Computed values

Task: estimate the HSE06 + SOC result for electron carriers in Ba2CaGa2P4 (barium calcium gallium phosphide) (space group C2/m).
Answer: highest power factor over relaxation time (300 K) 9.5 ×10¹⁰ W/(m K² s), highest power factor over relaxation time (600 K) 25 ×10¹⁰ W/(m K² s) and highest power factor over relaxation time (900 K) 37 ×10¹⁰ W/(m K² s)